Calculated properties

At the r2SCAN on PBEsol geometries level, argon solute on a ruthenium site at an edge ⟨a⟩ dislocation on the basal plane of ruthenium (space group #194) (slip vector 1/3⟨11-20⟩, slip plane (0001), line sense along ⟨1-100⟩, linear defect density 1 per 9.3 Å) (remark: this method missed its lab check in other metals) shows a dislocation binding energy Eb (Eb > 0 means attraction) of 3.92 eV. According to HSE06 on r2SCAN+rVV10 geometries, Mg-doped rocksalt ZnO with 16.7% of the cation sites substituted (zero external stress, random alloy modelled by one Zn40Mg8O48 SQS) (remark: not checked against measurements) has a ΔEv relative to wurtzite (anion alignment) of 0.20 eV and an E_CBM − E_CBM(wurtzite), aligned at the anions of 0.41 eV. According to LAK + Landauer transport, the Σ33 (225)[1-10] symmetric tilt grain boundary in fcc Ag (remark: the same calculation in r2SCAN missed its lab check; may include another fault beside the boundary; a lower structure may exist; may depend on the cell's size; the boundary changed form in its last relaxation) has an area-specific resistance of 0.0899 fΩ m², an electron reflection coefficient R (mean) of 7.26 % and a specific Landauer conductance (per unit area) of 0.8073 ×10¹⁵ S/m². According to r2SCAN + Boltzmann transport with a constant mean free path, LaPt5 (space group #191) (r2SCAN-relaxed structure) (remark: this method missed its lab check; the bands' parts of the mean Hall coefficient nearly cancel, so unequal scattering could change even its sign; so anisotropic that a polycrystal's value can lie far from the mean) has an ordinary Hall effect (OHE) coefficient in a weak a-axis magnetic field at 295 K (negative for electrons) of 0.013 ×10⁻¹⁰ m³/C, an ordinary Hall resistivity per unit field ρH/B at 295 K for weak B along c (negative for electron-like conduction) of 2.90 ×10⁻¹⁰ m³/C and an ordinary Hall coefficient R0 in the weak-field limit at 295 K, averaged over directions (negative for electron-like carriers) of 0.975 ×10⁻¹⁰ m³/C. At the a collision-limit estimate on CCSD(T)//PBE0-D3(BJ) level, the gas-phase reaction GeCl → Ge + Cl (remark: not checked against measurements) shows a log₁₀ of the upper-bound high-pressure-limit rate coefficient in s⁻¹ at 200 °C of -27.2, a log₁₀ of the upper-bound high-pressure-limit rate coefficient in s⁻¹ at 300 °C of -19.9 and a log₁₀ of the upper-bound high-pressure-limit rate coefficient in s⁻¹ at 400 °C of -14.7. According to r2SCAN meta-GGA, hydrogen interstitial at the 90-degree C-core basal-plane Shockley partial in silicon carbide (space group #186) (4H polytype, Burgers vector 1/3⟨1-100⟩, line along ⟨11-20⟩, glide plane (0001), core structure: glide set, with the double-period reconstruction, one defect per 12.3 Å of line) (remark: this method missed its lab check in Si) has an Eb to the dislocation (Eb > 0 attractive), EF − E_VBM = 0.48 eV of 1.32 eV and an Eb to the dislocation (Eb > 0 attractive), EF − E_VBM = 2.4 eV of 1.82 eV. At the r2SCAN+rVV10 level, a surface Hf atom (bonded to 6 O, and to Cl of the adsorbate; 1.3 Å below the adsorbate-free surface's top heavy atom; one of 2 alike) beside reacted Cl2 (split into Cl (on O) and Cl (on Hf)) on bare (-111) surface of monoclinic HfO2 (surface concentration Γ = 0.76 nm⁻²) (remark: other products may be lower) shows a min. Hf-O bond distance of 2.04 Å, a Hf-O bond length (max) of 2.21 Å and a surface–adsorbate Hf–Cl bond length of 2.55 Å. According to HSE06 hybrid DFT, substitutional C on the O site (C_O) in beta-gallium oxide (space group #12) (charge +1, spin 1/2, on the O site with 3 Ga at a mean 1.87 Å, about Cs symmetry, nucleus: O with 4 Ga at 1.83 to 2.10 Å, 2.72 Å from the atom with the most spin, mean of 2 alike) (remark: this charge is never the stable one) has a ¹⁷O A-tensor eigenvalue of smallest magnitude of -5.81 MHz, a ¹⁷O A-tensor eigenvalue of intermediate magnitude of -5.97 MHz, a largest-magnitude principal value of the ¹⁷O hyperfine tensor of -28.4 MHz and a core correction A1c to the ¹⁷O Fermi-contact hyperfine coupling of 6.04 MHz. At the transition-state theory on r2SCAN+rVV10 level, H2 adsorbed on a full inhibitor layer of methanesulfonic acid (bound by MeSO3H + OH* → CH3SO3* + H2O; 0.7 per nm²) on methylated amorphous SiO2 as a model for SiOCH, with 2.8 Si–CH3 nm⁻² and 1.4 OH nm⁻² (1.45 nm² supercell) (remark: this method missed its lab check on layers' densities and losses; one patch of a glass that a learned potential made; the slab may have a lower form) shows a log10(A_des / s⁻¹) for molecular desorption at 250 °C of 12.0, a decadic logarithm of the molecular desorption rate constant in s⁻¹ at 150 °C of 12.2, a decadic logarithm of the molecular desorption rate constant in s⁻¹ at 250 °C of 12.1, a decadic logarithm of the molecular desorption rate constant in s⁻¹ at 350 °C of 12.1 and a decadic logarithm of the molecular desorption rate constant in s⁻¹ at 450 °C of 12.1. At the r2SCAN+rVV10 level, the reaction N-SiH(NMe2)2* + H → N-SiH(NMe2)* + HNMe2 (ligand's removal by a hydrogen atom; following N-H* + SiH(NMe2)3 → N-SiH(NMe2)2* + HNMe2; the grafted Si is bonded to one NH of the surface) on β-Si3N4(0001) with 6.0 NH2 and 6.0 NH per nm² (1.50 nm² cell) shows a ZPE correction to the adsorption energy of the unreacted adsorbed state of 0.09 eV and a ZPE correction to the reaction energy, separated reactants → separated products of 0.23 eV. According to LDA on r2SCAN geometries, 1/3[1-100](0001) slip in osmium (space group #194) (3% tensile strain normal to the plane, including the work done against the constant normal stress) (remark: not checked against measurements) has an unstable SFE with out-of-plane relaxation only of 1068 mJ/m² and a GSFE at full slip (normal relaxation only) of 617 mJ/m². According to r2SCAN-D4//ωB97X-D3(BJ), the gas-phase dissociative electron attachment e⁻ + ReH2 → ReH⁻ + H (remark: not checked against measurements; a ground state's spin is unsure) has a thermochemical threshold at 0 K of 2.00 eV. At the DLPNO-CCSD(T)/CBS//B3LYP-D4 plus ωB97M-V/SMD solvation level, the Si(SiH3)F2-H + HO2⁻ reaction (aqueous Si-H oxidation, cluster model of Si) (3 more waters included explicitly, 1 mol dm⁻³ etchant, oxidation proceeds stepwise) (remark: this method missed its lab check; the change with temperature is unreliable) shows a log10 of the reaction rate per bond in 1/s from the Eyring equation at 80 °C with 1 M etchant of 5.1. At the HSE06 on r2SCAN geometries level, the (0001) I1 intrinsic stacking fault in gallium nitride (space group #186) (free-hole density of 10×10²⁰ /cm³) (remark: not checked against measurements; the cell has little or no gap) shows a fault energy per unit area of 34.6 mJ/m². At the HSE06 on r2SCAN geometries level, an In atom (bonded to 6 O; 3.64 Å from the defect) at an O vacancy holding one H (charge +1; as H on metal; the missing O was bonded to 3 In and 1 Zn; nearest metals Zn at 1.9 Å, In at 2.1 Å, In at 2.2 Å, In at 2.4 Å and In at 3.6 Å) in amorphous In-Ga-Zn oxide (In:Ga:Zn = 4:1:1) (remark: such values missed their lab check, which had only other elements; a learned potential made the glass; the sign means little, as η is near 1) shows a ¹¹⁵In C_Q of 118 MHz. At the r2SCAN+rVV10 level, an unsupported (110) slab of rutile TiO2 (space group P42/mnm) containing 4 cation layers (cell: 2×1, cell area: 38 Å², NH3 uptake: 2 per face per cell) (remark: not checked against measurements) shows a cation layer 1–2 spacing (surface layer = 1, avg. of both sides) of 3.243 Å and a cation layer 2–3 spacing (surface layer = 1, avg. of both sides) of 3.314 Å. According to ωB97M-V//ωB97X-D3(BJ), gaseous CoH2⁻ (anion of: cobalt dihydride) has a ground-state multiplicity of 3. According to r2SCAN+rVV10, the reaction P-O + H2O → P-OH + H-O of one molecule with one P-O bond in phosphosilicate glass (PSG) with P:Si = 1:8 (Si32P4O74 model) (at one 1.58 Å bond picked for a low transition state and for a low product, with the attacked P bonded to 4 O, and the leaving O to 1 P and 1 Si at an angle of 147° to the bond) (remark: not checked against measurements; the glass is a bond-switching model) has an energy of the pre-reaction complex relative to the gas-phase molecule and the bare glass of -0.58 eV. According to DFT (PBEsol), the Al adatom on Al/Au-terminated fluorite AuAl2(110) (unreconstructed surface) (remark: not checked against measurements; this ideal face wouldn't be stable in equilibrium) has an effective energy of formation at 300 °C with respect to the bulk stoichiometric crystal of -0.12 eV. At the r2SCAN-D4//ωB97X-D3(BJ) level, gaseous Cu(CO)2 (name: dicarbonylcopper) (remark: not checked against measurements) shows an ionization energy without geometry relaxation of 6.62 eV, an ionization energy (adiabatic) of 6.62 eV, a VEA of 1.02 eV, an adiabatic electron affinity of 1.18 eV and an anion vertical electron detachment energy (VEDE) of 1.21 eV. At the r2SCAN ΔSCF on r2SCAN+rVV10 geometries level, a surface O atom (bonded to 3 Ti; accepting an H bond from N; 0.1 Å below the adsorbate-free surface's top heavy atom) beside reacted N2H4 (turned into H5N2 (with H from the slab, with no bond to the surface)) on O-terminated TiN(111) (1 ML of O on the sites of the next N layer, with H on one third of the O atoms) (surface concentration Γ = 1.08 nm⁻²) (remark: its lab check passed, but had no case like this; an idealized termination; other products may be lower) shows an O 1s core-level binding energy (CLBE, Fermi-level reference, aligned to one measured peak) of 530.36 eV. According to DFT (PBEsol), an adsorbed gold cluster of 2 atoms on clean distorted cubic TaN(100) (lowest-energy non-flat-lying structure) (remark: the heaped form may be barely stable, or a saddle; a soft, vacancy-free slab, unlike the real crystal) has a smallest Au-Au separation within the cluster of 2.54 Å, a distance to the nearest surface Ta atom of 2.74 Å, a net atomic charge summed over the cluster, Bader method of -0.75 e, a Hirshfeld net spin population N↑ − N↓ of the cluster of 0.0 μB and a cluster–support adhesion energy, E_adh (gas-phase cluster fixed in the adsorbed geometry as reference, positive for binding) of 2.50 eV. According to RPBE ΔSCF on r2SCAN+rVV10 geometries, an Ir atom (bonded to 6 C, and to 3 Ir of the surface) of intact adsorbed (1,3-cyclohexadiene)(methylcyclopentadienyl)iridium on bare Ir(111) (coverage 0.98 per nm²) (remark: not checked against measurements; partly dissociated, with a bond stretched by over 18%; less sure for a transition metal in a compound) has a core-level Ir 4f7/2 binding-energy shift (relative to Ir bonded to 9 C in gaseous Ir(MeCp)(chd), after adding the adsorbate-free surface's work function) of 0.03 eV. According to optB88-vdW//rev-vdW-DF2, MoH2 adsorbed on Mo/N-terminated β-Mo2N(001) (remark: the same calculation in rev-vdW-DF2 missed its lab check) has a formation energy referenced to solid molybdenum and H2 gas of 0.34 eV. At the r2SCAN+rVV10 level, the band of the rock of NH2 bonded to Si (mixed with the motion of the slab's own bonds; the higher in wavenumber of 2 such; one mode per cell) on amorphous Si2N2O at surface coverages of 1.7 nm⁻² for NH2, 3.4 nm⁻² for OH and 3.4 nm⁻² for NH (cell area 1.2 nm²) (remark: not checked against measurements; one small patch, and a learned potential made the glass) shows a surface-normal component of the infrared intensity per cell of 0.1 km/mol. According to transition-state theory on rev-vdW-DF2//r2SCAN+rVV10, the etch step *Zr + *OH + HCl(g) → *Zr-Cl + H2O(g) (HCl turning OH into H2O; once the site has reacted with 1 HCl) on pristine monoclinic ZrO2(-111) (1.33 nm² surface cell) (remark: not checked against measurements; the products lie above the transition state) has a log10 of the reaction rate per free site (s⁻¹) from the gas at 1 Torr and 600 °C of 4.7, a log10(k/s⁻¹) from the adsorbed state at 25 °C of 11.4, a log10(k/s⁻¹) from the adsorbed state at 250 °C of 11.8 and a log10(k/s⁻¹) from the adsorbed state at 600 °C of 12.1. According to PBEsol ΔSCF on r2SCAN+rVV10 geometries, an Al atom (bonded to 3 C, and to 3 O of the surface) of intact adsorbed AlMe3 on bare (0001) surface of α-Al2O3 (surface concentration Γ = 0.73 nm⁻²) (remark: not checked against measurements; at best metastable, as a reacted form is lower) has an Al 2p3/2 binding energy shift relative to Al bonded to 3 C in gas-phase trimethylaluminum of 0.31 eV. According to r2SCAN meta-GGA, an O atom (bonded to 2 In and 1 Ga; 3.30 Å from the defect) at an O vacancy holding one H (charge -1; as H on metal; the missing O was bonded to 2 Ga and 1 Zn; nearest metals In at 2.0 Å, In at 2.1 Å, In at 2.4 Å, Ga at 2.8 Å and Ga at 3.5 Å) in amorphous InGaZnO4 (remark: not checked against measurements; a learned potential made the glass; it may ionize in a larger cell; metals trap two of the electrons, and in HSE06 such forms are almost never as stable as charge +1; without the cell's charged background, about 0.2 eV higher per unit of positive charge; with the core hole its sign may differ) has an initial-state contribution to the O 1s binding energy shift from the average over O atoms in the defect-free film of -0.49 eV and an O 1s BE shift (initial state only, same atom, defective minus pristine) of 0.00 eV. According to r2SCAN+rVV10, a full inhibitor layer of imidazole (bound by imidazole → C3H3N2* + ½ H2) on bare molybdenum(110) (1.54 nm² surface unit cell, packing density 5.9 molecules/nm²) (remark: this method missed its lab check on layers' densities and losses) has a mean ΔE_rxn per molecule of -1.86 eV and a reaction energy of putting back the most weakly held molecule of -0.71 eV. At the DFT-LDA level, polar orthorhombic (Pca21) ZrO2 with La on 3.12% of the cation sites, Y on 3.12% of the cation sites and compensating vacancies on 1.56% of the O sites (stress-free, one quasi-random Zr30LaYO63 cell, uniform polarization reversal with oxygen crossing the cation planes, through Pbcm) (remark: not checked against measurements) shows a ferroelectric switching barrier of 125.5 meV per formula unit, an E_reversed − E_initial (dopants fixed in place) of -2.6 meV per formula unit and a spontaneous polarisation along c, taken as half the switched charge of 65.4 μC cm⁻². According to r2SCAN meta-GGA, an O atom (bonded to 1 In, 1 Ga and 2 Zn; 3.79 Å from the defect) at an O vacancy (charge +2; the missing O was bonded to 2 In and 2 Zn; nearest metals Zn at 2.0 Å, In at 2.4 Å, In at 2.4 Å, Zn at 3.0 Å and Ga at 3.4 Å) in amorphous InGaZnO_x (In/Ga/Zn molar ratio 1/1/2) (remark: such values missed their lab check; a learned potential made the glass; includes a lasting rearrangement of the glass; the sign means little, as η is near 1) has a ¹⁷O quadrupole coupling constant (C_Q) of 3.68 MHz and a quadrupole asymmetry parameter η of 0.93. According to r2SCAN+rVV10, a palladium film strained to the in-plane lattice constant of monolayer MoS2 (3 monolayers) has a work function of 4.72 eV, a shortest adlayer–S(substrate) interatomic distance, first adlayer of 2.32 Å, a q_Bader per atom (first layer) of 0.03 e, a layer-resolved Hirshfeld spin moment per atom of the top layer, absolute value of 0.40 μB and a surface d-band center vs. EF, top layer of -1.49 eV.